DFT results

According to r²SCAN, the (001) surface of WNi3 (Pmmn) (no spin) has a surface energy γ of 2.51 J m-2. According to r²SCAN, a (112̄1)-oriented intermetallic YMgAg surface (P6̄2m, hexagonal) has a surface energy γ of 1.03 J m-2. At the r²SCAN level, the (111) facet of Sr₂PbO₄ (strontium orthoplumbate) (Pbam, orthorhombic) shows a surface energy γ of 0.81 J m-2. At the r²SCAN level, the (113) facet of palladium lead phosphide (Pd₅PbP) (P4/mmm, tetragonal) shows a surface energy γ of 1.16 J m-2. At the r²SCAN level, the (201) surface of CuAu6In2 (P42/mnm) shows a surface energy γ of 0.81 J m-2. At the r²SCAN level, the (101̄0) facet of copper zinc germanide (Cu₆ZnGe) (P6̄m2, hexagonal) shows a surface energy γ of 1.18 J m-2. At the r²SCAN level, a (111)-oriented intermetallic MoZn surface (Fd3̄m, cubic) shows a surface energy γ of 1.41 J m-2. According to r²SCAN, a (112̄)-oriented CdZn₁₅Ge₁₆As₈P₂₄ surface (P1, triclinic) has a surface energy γ of 0.87 J m-2. According to r²SCAN+rVV10, the (010) surface of MgCd2TeSe2 (Cmc21) has a surface energy γ of 0.42 J m-2. According to r²SCAN, the (081) facet of chromium boride (Cr₅B₆) (Cmmm, orthorhombic) has a surface energy γ of 2.75 J m-2. At the r²SCAN level, the (111) facet of lanthanum ruthenium vanadium oxide (La₈RuV₇O₃₂) (P1, triclinic) (remark: may be polar) shows a surface energy γ of 0.55 J m-2. According to r²SCAN, the (001) facet of radium lanthanum manganese oxide (Ra₃LaMn₂O₈) (Amm2, orthorhombic) (treated as non-magnetic) has a surface energy γ of 0.36 J m-2. According to r²SCAN, a (010)-oriented intermetallic Sr₂Bi₃ surface (Pnna, orthorhombic) has a surface energy γ of 0.46 J m-2. At the r²SCAN level, a (110)-oriented intermetallic Ti₄CrBi₂ surface (I4/mcm, tetragonal) (treated as non-magnetic) shows a surface energy γ of 0.97 J m-2. At the r²SCAN level, a (211)-oriented intermetallic Ta₈Ir surface (I4/mmm, tetragonal) shows a surface energy γ of 2.93 J m-2. According to r²SCAN, a (121)-oriented intermetallic NbNi₄ surface (I4/m, tetragonal) (treated as non-magnetic) has a surface energy γ of 2.27 J m-2.